HSE06 gives NaZrO(PO4) [C2/c, no. 15] a theoretical bandgap energy of 5.88 eV.
HSE06 predicts that Li2CoCl4 (lithium cobalt chloride) [P2/m, no. 10] has a theoretical bandgap energy of 4.34 eV.